Computed values

Formula, System, Method, Remark, Adsorption energy (negative if bound) [eV]
"AlMeCl2 adsorbed on fluorinated α-Al2O3(0001), with 15.3 bridging F per nm²", "coverage 0.73 per nm², intact", HSE06-D3//r²SCAN+rVV10, "not checked against measurements; counts from the monomer, though the vapour can be largely dimers", -0.53
"InCl3/α-quartz SiO2(0001), geminal silanol density 9.7 nm⁻²", associative (non-dissociative) adsorption at 0.70 nm⁻², HSE06-D3//r²SCAN+rVV10, "the same calculation in r2SCAN+rVV10 missed its lab check; counts from the monomer, though the vapour can be largely dimers", -1.30